Compound & Space group & System & Functional & Remark & Result \\
\hline
VFe₆Ir & P4/mmm, No. 123 & - & DFT (r2SCAN) & doubtful & cell volume per atom 12.4 Å³/atom \\
C2H4S2 & Pna21 & +2.25% shear strain between [010] and [100] & r2SCAN+D4 & - & hole eff. mass (directional harmonic avg.) 2.879 m₀; shear stress component 0.045 GPa \\
BaHSI & P6₃mc, No. 186 & - & LAK & - & effective mass of electrons 0.75 m₀ \\
WMo₂Se₄Te₂ & P6̄m2, No. 187 & - & HSE12 & - & calculated direct band gap 0.947 eV \\